Computed values

Calculations on TiW2Al6 (C222, orthorhombic) (at 6 GPa) with TM yield a volume of 14.9 Å³ per atom. Calculations on RbAuS2O8 (P-1, triclinic) with GW (G0W0 from HSE06) yield a computed smallest direct gap of 5.691 eV. With DFT (r2SCAN), we obtain for Ca4AsS2Cl (I4/mmm) an energy of formation of -2.18 eV per atom. With OFR2, we obtain for GaIn3N2Sb2 (Pm) (+2.4% uniaxial strain along [001]) (remark: doubtful: the average over energy may be far from the value at the Fermi level itself, and can even change the other way) a density of states within about 0.2 eV of the Fermi level of 0.335 states/eV per atom.